spinel CoFe2O4 [Fd-3m, #227] by Boltzmann equation in r2SCAN+U (remark: without scattering by spins) -> ratio of the best direction's lattice thermal conductivity to the worst's at 300 K by the Boltzmann equation in r2SCAN+U 1.00, lattice thermal conductivity in its worst direction at 300 K by the Boltzmann equation in r2SCAN+U 22.41 W/(m K), mean lattice thermal conductivity at 300 K by the Boltzmann equation in r2SCAN+U 22.41 W/(m K); vs lab value: thermal conductivity = 6.28 W/(m K) (inverse spinel, 298 K, approximate)
O5Ru2 [C2/c, #15] by Meep, on r2SCAN -> wire-grid extinction ratio at 248 nm 22.6 dB, wire-grid transmittance at 248 nm 46 %
AlFe2Pt3 [Cmmm, #65] by DFT-r2SCAN -> net magnetic moment 1.2 μB/atom
scheelite-type NaO4Re by DFT-HSE06 -> net magnetic moment 0.0 μB/atom